With PBEsol on HSE06 geometries, we obtain for the Ga_Al-V_N complex in aluminum nitride (charge -2, spin 1/2, about Cs symmetry, nucleus: Al with 4 N at 1.86 to 1.90 Å, 5.25 Å from the atom with the most spin, mean of 2 alike) (remark: the isotropic part lacks core polarization) an isotropic ²⁷Al hyperfine coupling a of 30.1 MHz and an axial ²⁷Al hyperfine coupling b (A∥ = a + 2b) of 1.65 MHz.